{"compound": "AgHfO(PO4)", "space_group": "C2/c", "method": "r2SCAN", "average QTAIM charge of Ag [e]": 0.71, "average QTAIM charge of Hf [e]": 2.80, "average QTAIM charge of P [e]": 3.89, "average QTAIM charge of O [e]": -1.48}
{"compound": "LaSc2Mg9", "space_group": "R-3m", "method": "r2SCAN", "average QTAIM charge of La [e]": 1.07, "average QTAIM charge of Sc [e]": 1.08}